Simulation summary

| Compound | System | Functional | Remark | Result |
|---|---|---|---|---|
| surface step H₂* + O* → OH* + H* on an Ru(101̄5) slab carrying 8.9 preadsorbed O atoms per nm² | slab cell with a surface area of 1.35 nm² | rev-vdW-DF2 | this method missed its lab check on clean surfaces' barriers; the layer rearranges into a higher form than its reference, and a lower one may exist; the search may have missed a lower arrangement of the layer | Ea relative to separately adsorbed reactants 0.39 eV; activation barrier for the back reaction starting from separately adsorbed products 1.23 eV; ΔEa,app (covered − clean), with gas-phase reference states 1.23 eV |
| cyclo[CH(O)CHCHCHCHCH]_ad + O_ad → cyclo[CCHCH(O)CHCHCH]_ad + OH_ad on the (321) surface of Mo | - | r2SCAN+rVV10//rev-vdW-DF2 | the same calculation in rev-vdW-DF2 missed its lab check | Ea relative to separately adsorbed reactants 1.62 eV |